Simulation summary

At the HSE06 hybrid DFT level, substitutional Sn on the Al site (Sn_Al) in rhombohedral lanthanum aluminate (R3̄c, rhombohedral) (in its lowest form at each charge) (remark: rough, as the host's stress is far from linear; it may have changed its form; not checked against measurements) shows a thermodynamic transition level ε(+1/-1) relative to the valence band maximum under +2% biaxial strain in the (001) plane of 4.806 eV.